## SrPbTi2O6 in P4/mmm, +2.4% biaxial strain in the (001) plane, other dimensions held
r2SCAN results
remark: doubtful
electron effective mass m*: 0.71 mₑ

## InBPSb in No. 25
PBEsol results
atomic volume: 21.1 A^3/atom